DFT results

Compound, Case, Theory, Remark, Result
hydrogen-terminated Si(111) surface, "reaction BH3(g) + H* → BH2* + H2(g) (exchange with a surface group; the two bonds swap partners) at a surface Si atom, A = 1.15 nm² per surface cell", r2SCAN+rVV10, -, "ZPE correction to the adsorption energy of the unreacted adsorbed state 0.12 eV; zero-point correction to ΔE_rxn, from the separated reactants to the separated products -0.10 eV"
amorphous SiO2 film surface carrying 4.1 fluorine atoms per nm², "etch step (*O)2SiF2 + F(g) → (*O)SiF3 + *O• (F• breaking the Si-O back bond, from the Si side), bonded neighbors of one Si in the initial state: F (1.56 Å), F (1.58 Å), O (1.60 Å), O (1.61 Å), lateral cell area 1.45 nm²", r2SCAN+rVV10, "one patch of a glass that a learned potential made; one site of one small amorphous model; the surface is metastable, as it has a lower form", "ZPE correction to the adsorption energy before reaction 0.01 eV; zero-point correction to ΔE_r, infinitely separated reactants to product 0.02 eV"
bare monoclinic HfO2(001), "etch step COF2(g) → COF (on 1 Hf and 1 O) + F (on 2 Hf) (COF2 breaking its C-F bond), 1.06 nm² cell", r2SCAN+rVV10, "the surface is metastable, as it has a lower form", "ZPE correction to the adsorption energy before reaction 0.05 eV; zero-point correction to ΔE_r, infinitely separated reactants to product 0.07 eV"